crystal & space group & system & theory & DMFT gap in the paramagnetic phase [eV] & maximum persistent local moment μ$_{loc}$ (one Cartesian component, paramagnetic DMFT) [μ_B] \\
\hline
Fe$_3$NiAl$_4$ & P4/mmm & double counting: fixed, kelvin: 600 & r²SCAN+DMFT at 600 K with a fixed double counting, paramagnetic & 0.0 & 0.95 \\